Simulation summary

Calculations on AgMn5Cl12 (C2/m) with r2SCAN+U+rVV10 yield a largest sphere-integrated spin magnetic moment of 4.49 Bohr magnetons.

With r²SCAN, we obtain for Fe6RhIr5 (Cmmm) a largest sphere-integrated spin magnetic moment of 3.37 Bohr magnetons and a min E(other magnetic orders) − min E(altermagnetic orders) of -110 meV per magnetic atom.

Calculations on triclinic ZnMnP2O7 (P-1) with r2SCAN+U yield a largest sphere-integrated spin magnetic moment of 4.11 Bohr magnetons.

Calculations on cubic intermetallic CeCd3 (Fm-3m) with r²SCAN yield a largest sphere-integrated spin magnetic moment of 1.05 Bohr magnetons.

Calculations on Ag2BiV3S6 (P-62m) with r²SCAN yield a largest sphere-integrated spin magnetic moment of 0.77 Bohr magnetons.

With r²SCAN, we obtain for trigonal intermetallic FeIr2 (P-3m1) a largest sphere-integrated spin magnetic moment of 3.06 Bohr magnetons.

Calculations on tetragonal intermetallic Zr3Mn2In (P4/mmm) with r²SCAN yield a largest sphere-integrated spin magnetic moment of 3.77 Bohr magnetons.

Calculations on cubic intermetallic HfCoRhAl (F-43m) with r²SCAN yield a largest sphere-integrated spin magnetic moment of 1.37 Bohr magnetons.